First-principles data

1. H-covered Si(001)-2×1, strained by −3.0% in its plane, reaction SiCl2(g) + H* → SiHCl2* (insertion in a surface bond) at a surface Si atom, 2.22 nm² cell: transition-state theory on RPBE//r²SCAN+rVV10 (remark: not checked against measurements) log10 of the number of barrier crossings per second per free site from the gas at 1 Torr, 400 °C -5.2, log10 of the number of barrier crossings per second per free site from the gas at 1 Torr, 600 °C -3.6, log10 of the number of barrier crossings per second per free site from the gas at 1 Torr, 800 °C -2.6, log10 of the number of barrier crossings per second per free site from the gas at 1 Torr, 1000 °C -1.8